1. gaseous C6F6, name: hexafluorobenzene: ωB97M-V//ωB97X-D3(BJ) energy change on structural relaxation of the cation after vertical ionization -0.36 eV